With DFT-HSE06, we obtain for a V_N–F pair near the HfO₂/GaN(0001) heterointerface (1.5 Å into the GaN from interface 1, the Ga face, (0001), of GaN against HfO2) (remark: one site in one model; the defect moves or rebonds away from this site; includes a wider rearrangement of the stack; not checked against measurements) a binding energy (positive if bound) relative to interstitial F 5.1 Å into the GaN (Fermi level at the VBM of GaN) of 3.45 eV and a binding energy (positive if bound) relative to interstitial F 5.1 Å into the GaN (Fermi level at mid-gap of GaN) of 3.45 eV.